First-principles data

[r²SCAN+rVV10] Ni substituting for Al at the coincidence interface of NiAl(110) with two sheets of graphene, 1 antisite per 1.04 nm² of interface, 9:20 coincidence of surface cells, twist angle 30°, in-plane strains of 0.8% and -1.2% in graphene (remark: not checked against measurements; an idealized interface, with no sites tried inside the graphene): free-surface segregation energy from a substitutional site in bulk NiAl (negative if bound) (antisite atom on the NiAl fracture surface) = 0.05 eV
[ωB97M-V/SMD//B3LYP-D4] first intermediate in the aqueous cleavage of the Ge-Ge bond of GeH2F-GeH3 (a cluster model of germanium) by OH⁻, 3 further explicit waters, etchant at 1 mol/L, associative path; at this point: adduct: Ge-Ge Wiberg bond order (bond to the leaving group) = 0.96, intrinsic atomic orbital charge on the central Ge = 0.71 e, intrinsic atomic orbital charge on the leaving Ge = 0.23 e, Ge-O Wiberg bond order (new bond) = 0.54
[PBEsol + Boltzmann transport with a constant mean free path] Ni₁₁Zr₉ (space group #87), DFT-r2SCAN optimised crystal structure (remark: the same calculation in r2SCAN missed its lab check): apparent carrier density from the size of the mean Hall coefficient at 295 K = 1.60 ×10²² cm⁻³, Hall mobility at 295 K per nm of mean free path = 1.60 cm²/(V s)
[DFT-PBEsol] wurtzite-type Al₀.₇₅Sc₀.₂₅N with magnesium substituted on 2.08% and hafnium on 2.08% of the cation sites, cell and ions relaxed to zero stress, single Al₃₄Sc₁₂HfMgN₄₈ SQS cell: static permittivity perpendicular to c (at fixed strain) = 9.72, static permittivity along c (at fixed strain) = 13.09
[transition-state theory on optB88-vdW//r²SCAN+rVV10] clean TiN(100), bis(ethylcyclopentadienyl)ruthenium adsorbed on a full inhibitor layer of acetylacetone (enol) (bound by Hacac → C5H7O2* + ½ H2; 3.4 per nm²), supercell area of 1.78 nm² (remark: not checked against measurements; its electronic state is in doubt; with estimated vibrations): log10 of the rate constant of molecular desorption in s⁻¹ (150 °C) = 10.3, log10 of the rate constant of molecular desorption in s⁻¹ (250 °C) = 11.8, log10 of the rate constant of molecular desorption in s⁻¹ (350 °C) = 12.8
[harmonic transition-state theory on rev-vdW-DF2] the reaction MoF5* + B* → MoF4* + BF* on Mo(110) precovered with 23.2 B per nm², 1.12 nm² cell (remark: this method missed its lab check on clean surfaces' barriers; an adsorbed state may be short-lived; a ligand has nearly left the adsorbed molecule; the barrier may be too high, as the path starts above the reactants' lowest state; only an estimate, as no saddle converged): log10 of the backward rate constant in s⁻¹ (300 °C, per site at unit coverages) = -11.1
[r²SCAN+rVV10] bare Cu(111), surface Cu atom (bonded to 9 Cu, and to F of the adsorbate; level with the adsorbate-free surface's top heavy atom; one of 3 alike) beside intact adsorbed MoF6, coverage 1.14 per nm²: shortest bond length Cu-Cu = 2.50 Å, longest bond length Cu-Cu = 2.58 Å, bond length Cu-F (to the adsorbate) = 2.07 Å
[transition-state theory on rev-vdW-DF2//r²SCAN+rVV10] bare Ru(0001) surface, RuO4 adsorbed on a full inhibitor layer of (dimethylamino)trimethylsilane (bound by SiMe3(NMe2) → SiC5H14N* + ½ H2; 1.9 per nm²), less one molecule per cell,, surface cell area 1.57 nm², p = 10 Pa (remark: not checked against measurements; with estimated vibrations): log10 of the equilibrium fractional coverage by the intact molecule, ignoring reactions (250 °C) = 0.0
[DFT-r2SCAN] monoclinic O₂Zr (space group #14), point defect Auᵢ (remark: this charge state isn't settled): Bader charge of the Au atom (defect charge -2) = -0.59 e, Bader charge of the Au atom (defect charge -3) = -0.89 e
[r²SCAN with HSE06 band edges] GaAl7N8 (space group Cm), Sb on Al's site, an ordered alloy, on the 4b site with 4 N neighbours at a mean 1.89 Å (remark: an unsure finite-size correction; such peaks were too low in GaN): emission peak if radiative (hole capture at charge +1) = 2.07 eV
[CCSD(T)//ωB97X-D3(BJ)] gas-phase dissociation GaMe(iPr) → Ga(iPr) + CH3 (remark: not checked against measurements): bond dissociation energy at 0 K = 1.42 eV
[DFT-r2SCAN] SiTeZr (space group #129), DFT-r2SCAN optimised crystal structure (remark: without dispersion, so weakly bound layers or chains may lie too far apart): ballistic conductance per area (across the (001) plane) = 0.0745 ×10¹⁵ S/m², ballistic conductance per area (across the (100) plane) = 0.324 ×10¹⁵ S/m², ballistic conductance per area (across the (110) plane) = 0.305 ×10¹⁵ S/m², ballistic conductance per area (across the (101) plane) = 0.308 ×10¹⁵ S/m², ballistic conductance per area (across the (111) plane) = 0.296 ×10¹⁵ S/m²
[RPBE//rev-vdW-DF2] overlayer of O atoms on hexagonal MoSi₂(10-11) (Si termination), A = 1.07 nm² (remark: not checked against measurements; the surface itself rearranges; at best metastable in rev-vdW-DF2; lies above a mixture of thinner and denser layers in rev-vdW-DF2; may be far too high, as forms that rebuild the surface were set aside): mean formation energy per adsorbate (16.9 per nm², against O2(g)) = -3.04 eV
[r²SCAN+rVV10//rev-vdW-DF2] Al/Sc-terminated Al₃Sc(111) with adsorbed CH₃CH(CH₃)CH₃ (remark: the same calculation in rev-vdW-DF2 missed its lab check): adsorption energy (negative if bound) = -0.43 eV, formation energy (against CH4(g) and H2(g)) = 1.72 eV
[CCSD(T)//ωB97X-D3(BJ)] the gas-phase dissociative ionization e⁻ + BaI2 → BaI + I⁺ + 2 e⁻ (remark: not checked against measurements): thermochemical threshold energy at 0 K = 13.98 eV
[DD-RSH-CAM] 4H-CSi, point defect Ba_Si, Wyckoff 2a site, 4-fold coordinated by C, mean neighbour distance 1.88 Å: distance from the Ba atom to its nearest neighbour, C (charge -1) = 2.39 Å, displacement of the Ba atom from the lattice site (charge -1) = 0.15 Å, distance from the Ba atom to its nearest neighbour, C (charge -2) = 2.41 Å, displacement of the Ba atom from the lattice site (charge -2) = 0.07 Å
[RPBE+D4] Cl substituting for Si at the coincidence interface of Si-terminated CoSi2(111) with two sheets of graphene, one solute per 1.10 nm² of interface, 3:7 surface-cell match, rotation angle 10.9°, graphene under 0.1% and 0.1% in-plane strain (remark: not checked against measurements; an idealized interface, with no sites tried inside the graphene): segregation energy from a substitutional site in bulk CoSi2 (negative if bound) (most stable site) = -3.64 eV
[r²SCAN + spin-orbit coupling + Boltzmann transport with a constant mean free path] Pt3In7 (space group Im-3m), r2SCAN structure (remark: not checked against measurements): transverse orbital magnetoresistance Δρ/ρ (averaged over three axes, with field times mean free path at 100 T nm) = 3.9 %, transverse orbital magnetoresistance Δρ/ρ (averaged over three axes, with field times mean free path at 1000 T nm) = 65 %, longitudinal orbital magnetoresistance Δρ/ρ (averaged over three axes, with field times mean free path at 100 T nm) = 2.2 %, longitudinal orbital magnetoresistance Δρ/ρ (averaged over three axes, with field times mean free path at 1000 T nm) = 34 %
[ωB97M-V//ωB97X-D3(BJ)] gas-phase dissociation SiH2(NMe2)⁺ → SiH2 + NMe2⁺ (remark: not checked against measurements; a ground state's spin is unsure; the ion is taken intact, though it has a lower isomer): dissociation energy at 0 K = 5.48 eV
[PBE0-D3(BJ)] gas-phase reaction Te(OMe)2 + H2O → Te(OH)(OMe) + MeOH: magnitude of the transition state's imaginary frequency = 304 cm-1, O-H distance in the transition state (breaking bond) = 1.410 Å, Te-O distance in the transition state (breaking bond) = 2.178 Å, O-H distance in the transition state (forming bond) = 1.064 Å, Te-O distance in the transition state (forming bond) = 2.215 Å
[r²SCAN + T-matrix and Boltzmann transport] zincite (OZn), point defect Li_Zn, charge state -1, free-carrier scattering neglected, defect concentration 1 × 10²⁰ cm⁻³ (remark: this method missed its lab check on dopants that give free carriers): mean phonon-defect scattering rate from the mass change alone (1.5 THz) = 0.59 ns⁻¹, mean phonon-defect scattering rate from the mass change alone (2 THz) = 1.7 ns⁻¹, mean phonon-defect scattering rate from the mass change alone (3 THz) = 12 ns⁻¹, mean phonon-defect scattering rate from the mass change alone (4 THz) = 32 ns⁻¹
[RPBE//r²SCAN+rVV10] NiCl₂(10-14) with a single NiCl₂ unit added, reaction Ni* + PMe3(g) → Ni(PMe3)* at the added Ni atom (originally bonded to 4 Cl), cell area 1.44 nm² (remark: not checked against measurements; another spin state is close in energy; its electronic state is in doubt): reaction energy of the ligand's uptake = -1.28 eV
[r²SCAN-D4//ωB97X-D3(BJ)] gas-phase dissociative electron attachment e⁻ + Si(OH)2(OMe) → Si(OH)(OMe) + OH⁻ (remark: not checked against measurements): thermochemical threshold energy at 0 K = 1.96 eV
[r²SCAN+rVV10] methylated amorphous SiO2 (a model of SiOCH), with 2.8 Si-CH3 and 1.4 OH per nm², carrying the product of O-H* + Ru(EtCp)(dmpd) → O-Ru(EtCp)* + Hdmpd, reaction Ru(EtCp)* + H2 → RuH(EtCp)* + H* (with that H on an atom that held the fragment), 1.45 nm² cell (remark: one patch of a glass that a learned potential made; the precursor's own reaction is doubtful; the slab may have a lower form): length of the new H-O bond in the product = 0.99 Å, length of the new Ru-H bond in the product = 1.70 Å
[r²SCAN+rVV10] Ge(111):H (1 H per top Ge), etch step (*Ge)3GeH + HCl(g) → (*Ge)3GeCl + H2(g) (HCl replacing H), in-plane cell area of 1.25 nm²: length of the new Ge-Cl bond in the product = 2.20 Å
[rev-vdW-DF2] IrOCp adsorbed on Ir(211) (remark: some starts fell apart, so it may be short-lived): net Bader charge on the adsorbate = -0.35 e, work function change on adsorption (one adsorbate per 1.09 nm²) = -0.93 eV, highest harmonic wavenumber of the adsorbate = 3116 cm-1
[r²SCAN+rVV10] H-terminated Si₀.₅Ge₀.₅(100)-(2×1) (one H per dimer atom), surface Si atom (bonded to H, Si and Ge, and to C of the adsorbate; 0.1 Å above the adsorbate-free surface's top heavy atom) beside reacted CO (inserted into a surface Ge-Si bond), adsorbed at a surface density of 0.82 × 10¹⁴ per cm² (remark: one random arrangement of the alloy; other products may be lower): bond length Si-H = 1.49 Å, bond length Si-Si = 2.36 Å, bond length Si-Ge = 2.40 Å, bond length Si-C (to the adsorbate) = 1.95 Å
[transition-state theory on HSE06-D3(BJ)//r²SCAN+rVV10 with a ωB97M-V cluster correction] Si(111):H (1 H per top Si), etch step (*Si)SiHF2 + HCl(g) → *SiH + SiHClF2(g) (HCl breaking the last Si-Si back bond), in-plane cell area of 1.15 nm² (remark: r2SCAN+rVV10 missed its lab check on barriers): log10 of the rate of crossing the barrier in s⁻¹ (from the gas at 1 Torr, per free site, 25 °C) = -21.9, log10 of the rate of crossing the barrier in s⁻¹ (from the gas at 1 Torr, per free site, 250 °C) = -11.6, log10 of the rate of crossing the barrier in s⁻¹ (from the gas at 1 Torr, per free site, 600 °C) = -6.0, log10 of the rate constant of crossing the barrier in s⁻¹ (from the adsorbed state, 25 °C) = -15.7, log10 of the rate constant of crossing the barrier in s⁻¹ (from the adsorbed state, 250 °C) = -4.2
[r²SCAN+rVV10] gaseous N,N'-diisopropylacetamidine (HiPr-amd), N atom (bonded to H and 2 C), isolated molecule: bond length N-H = 1.01 Å, shortest bond length N-C = 1.37 Å, longest bond length N-C = 1.46 Å
[DFT-r2SCAN] amorphous In-Ga-Zn-O (In:Ga:Zn = 3:1:2), In atom (bonded to 6 O at 2.07 to 2.39 Å), quenched structure 5, no defects (remark: such values missed their lab check, which had only other elements; a learned potential made the glass): quadrupole coupling C_Q of ¹¹⁵In = -229 MHz, field-gradient asymmetry η = 0.23
[scalar-relativistic LDA] neutral Ne atom interacting with a neutral Al atom in vacuum, zero of energy at infinitely separated atoms, lowest electronic state obtained (remark: not checked against measurements): interaction energy (0.1 Å apart) = 9773.3 eV, interaction energy (0.15 Å apart) = 5075.6 eV, interaction energy (0.2 Å apart) = 3050.8 eV, interaction energy (0.25 Å apart) = 1950.3 eV, interaction energy (0.3 Å apart) = 1292.8 eV, interaction energy (0.35 Å apart) = 886.8 eV
[one-shot HSE06 on r²SCAN+rVV10 orbitals and geometries] slab model of the tetragonal HfO₂ (110) surface (P42/nmc, free-standing, 6 cation layers), indexed with a = 3.6 Å, b = 3.6 Å, c = 5.2 Å, clean slab biaxially strained by -1.5% (remark: not checked against measurements; it may have no barrier to the lower form; only metastable): surface energy (mean of both faces, relative to the equally strained crystal) = 1.75 J/m2, energy relative to the bulk monoclinic (P21/c) phase without strain = 639.8 meV per cation